{"formula": "zinc blende silicon carbide", "case": "O_{C}–V_{Si} complex, 3C polytype, charge 0, spin 1, about C3v symmetry, nucleus: C with 3 Si at 1.83 Å, with the most spin, mean of 3 alike", "xc": "r²SCAN on HSE06 geometries", "remark": "in a test radical the isotropic part was over 25% off the all-electron value", "isotropic ¹³C hyperfine coupling constant [MHz]": 84.5, "¹³C anisotropic hyperfine parameter b (A∥ = a + 2b) [MHz]": 23.8}
{"formula": "C", "sg": "Fd-3m", "case": "Cu on C's site, charge 0, spin 3/2, about Td symmetry, nucleus: C with 4 C at 1.54 to 1.55 Å, 2.96 Å from the atom with the most spin, mean of 12 alike", "xc": "r²SCAN on HSE06 geometries", "remark": "in a test radical the isotropic part was over 25% off the all-electron value", "isotropic ¹³C hyperfine coupling constant [MHz]": 2.73, "¹³C anisotropic hyperfine parameter b (A∥ = a + 2b) [MHz]": -0.39}